Computed values

Calculations on the orthorhombic Sn (001) surface (space group Cmce, #64) (12.9 Å thin film) with GGA-PBE (remark: doubtful) yield a density of states within about 0.2 eV of the Fermi level of 0.621 states/eV per atom.
Calculations on a neutral Ge monovacancy (VGe) (site 5 of 5) in trigonal Sn2Ge5Si5 (space group P3m1, #156) (36-atom supercell, referenced to the pure elements) with DFT-LDA (remark: doubtful: it includes the strain energy of another functional's geometry) yield a formation energy of 3.34 eV.